r2SCAN ΔSCF predicts that a Zn atom (neighbours O at 1.98, 1.98 and 1.99 Å; H at 1.59 Å; nearest metal Zn at 2.95 Å; 1.59 Å from the defect) at an O vacancy holding one H (charge -1; as H on metal; the missing O was bonded to 1 Ga and 2 Zn; nearest metals Zn at 1.4 Å, Ga at 1.8 Å, Zn at 2.0 Å, Zn at 3.4 Å and In at 3.6 Å) in amorphous multicomponent oxide with In, Ga and Zn cations in a mole ratio of 1:1:4 (remark: not checked against measurements; a learned potential made the glass; it may ionize in a larger cell; metals trap two of the electrons, and in HSE06 such forms are almost never as stable as charge +1; without the cell's charged background, about 0.2 eV higher per unit of positive charge) has a core-level Zn 2p binding-energy shift (relative to its element's mean in the defect-free film) of -0.47 eV. rev-vdW-DF2 gives CCCH₂CHC(O)O/Ir(100) (remark: this method missed its lab check) a formation energy (against CH4(g), H2O(g) and H2(g)) of 5.10 eV. r2SCAN+rVV10//rev-vdW-DF2 predicts that the reaction SiH* → H* + Si* on Si/Ti-terminated Ti5Si3(0001) (remark: the same calculation in rev-vdW-DF2 missed its lab check; run without spin, with rev-vdW-DF2's change with spin added; the program warned about an electronic state; the barrier may be too low, as DFT didn't follow the whole path) has an activation barrier from the adsorbed reactant of 0.23 eV. transition-state theory on HSE06-D3(BJ)//r2SCAN+rVV10 with a CCSD(T) cluster correction gives the etch step (*Si)(*SiF)2SiF + HCl(g) → (*Si)(*SiF)SiClF + *SiHF (HCl breaking the Si-Si chain bond) on Si(110), with one F on each top Si atom (1.25 nm² cell) (remark: r2SCAN+rVV10 missed its lab check on barriers) a log10 of the rate of crossing the barrier in s⁻¹ (from the gas at 1 Torr, per free site, 25 °C) of -32.4, a log10 of the rate of crossing the barrier in s⁻¹ (from the gas at 1 Torr, per free site, 250 °C) of -17.3, a log10 of the rate of crossing the barrier in s⁻¹ (from the gas at 1 Torr, per free site, 600 °C) of -9.1 and a log10 of the rate constant of crossing the barrier in s⁻¹ (from the adsorbed state, 25 °C) of -25.5. r2SCAN + harmonic transition-state theory gives a near-interface Ge dangling bond with two Si and one Ge back-bonds at SiO₂ on strain-relaxed Si₀.₅Ge₀.₅(001) (0.5 Å into the Si0.5Ge0.5 from interface 2, total charge +1, reaction: Ge-H + H in a bond of the channel → bare Ge + H2) (remark: one path at one site in one model; only H's modes are counted; no tunnelling; the same calculation in HSE06 missed its lab check) a kinetic isotope effect on the reverse rate, hydrogen over deuterium (at 125 °C) of 3.8 and a kinetic isotope effect on the reverse rate, hydrogen over deuterium (at 400 °C) of 2.6. r2SCAN ΔSCF on r2SCAN+rVV10 geometries gives a surface Ga atom (bonded to 3 N, and to C of the adsorbate; 0.2 Å above the adsorbate-free surface's top heavy atom) beside reacted AlMe2Cl (split into CH3AlCl (on Ga and N) and CH3 (on Ga)) on pristine GaN (101̄0) facet (surface coverage 1.01 nm⁻²) (remark: its lab check passed, but had no case like this; its calibration, in a metal, may not carry over; other products may be lower) a core-level Ga 2p3/2 binding energy (from the vacuum level of the adsorbate-free surface, calibrated to one measured line) of 1121.59 eV. RPBE//rev-vdW-DF2 predicts that the reaction Ru(cymene)(chd)* → Ru(cyclo[CH2CHCHCHCHCH])(cymene)* + H* on Ru(10-15) precovered with 11.8 H per nm² (1.69 nm² cell, chd: 1,3-cyclohexadiene, cymene: p-cymene) (remark: an adsorbate's ring lies on the surface, and has nearly left its metal; an adsorbed state may be short-lived; it may split as it lands; no saddle, as the path falls straight to the products; the reactant is unbound in this method, so this means little) has an energy of the proposed path's top above the adsorbed reactant of 0.18 eV. r2SCAN ΔSCF predicts that In on Zn's site next to a vacancy of Se in zinc-blende ZnSe (F-43m) (charge -1, atom: Zn with 1 Zn at 2.48 Å and 3 Se at 2.51 to 2.90 Å, 2.0 Å from the defect) (remark: such values missed their lab check, which had only other elements) has a core-level Zn 2p binding-energy shift (relative to the perfect crystal) of -0.75 eV, an initial-state part of the Zn 2p shift (relative to the perfect crystal) of -0.52 eV and a final-state (screening) part of the Zn 2p shift (relative to the perfect crystal) of -0.23 eV. DFT (r2SCAN) predicts that ZrO₂ (Pca2₁) (biaxial strain -3% in the (101) film plane, domain-wall-free switching through Pbcm with oxygen anions penetrating the cation planes) (remark: the same calculation in r2SCAN+rVV10 missed its lab check; real films switch at far lower fields) has an intrinsic coercive field from the path's steepest slope (forward) of 11.8 MV/cm and an intrinsic coercive field from the path's steepest slope (backward) of 11.8 MV/cm. RPBE on r2SCAN geometries gives vanadium at the Ni position in AlNi (Pm3̄m) (remark: not checked against measurements) a solution energy (against bulk V and bulk Ni) of 1.58 eV. ωB97M-V/SMD//B3LYP-D4 with 12 explicit outer waters predicts that the monocation [Ba(C₂HO₄)(H₂O)₇]⁺ in water solution (tricapped trigonal prismatic, singlet, ligand bound by 2 carboxyl O, protonated at carboxyl O; ligand, in any protonation state: oxalate) has a total intrinsic atomic orbital charge on the outer waters of 0.37 e. hybrid DFT (HSE06) gives Y at the Hf position complexed with Y at the Zr position (YHf–YZr) in ordered Hf₀.₅Zr₀.₅O₂ (Pc) (ordered phase of the alloy, minimum-energy defect configuration at each q) (remark: not checked against measurements) a relaxation volume (charge 0) of 17.7 Å³, a slope of the formation energy with tensile biaxial strain in the (001) plane (charge 0) of -266 meV/% and a slope of the formation energy with tensile strain under uniaxial stress along [100] (charge 0) of -18 meV/%. rev-vdW-DF2 predicts that iodine adatom on Si-terminated IrSi(011) (lattice axes b < a < c) bearing 8.9 preadsorbed Cl atoms per square nanometre (1.57 nm² surface supercell) (remark: this method missed its lab check on clean surfaces) has an adsorption energy (negative if bound) of -2.07 eV and a change in adsorption energy from the clean surface (positive if weaker) of 0.49 eV. DFT (r2SCAN) predicts that Co at the Ti position (CoTi) in cubic TiSrO₃ has a local moment on the Co atom (charge +3, in its PAW sphere) of 1.38 μB. rev-vdW-DF2 predicts that the reaction Cu(P(CH3)3)(Cp)* → Cu(Cp)* + P(CH3)3* on Al/Cu-terminated θ-CuAl2(101) has a Cu-P distance in the transition state (breaking bond) of 2.92 Å, a magnitude of the transition state's imaginary frequency (rigid slab) of 74 cm-1, a net Bader charge on the adsorbate in the transition state of -0.74 e and a zero-point correction to the forward barrier of -0.02 eV. DFT (r2SCAN) gives Be at the C position (BeC) in Ti₃SiC₂ (P6₃/mmc) (remark: not checked against measurements) a solution energy (against bulk Be and diamond) of 3.85 eV.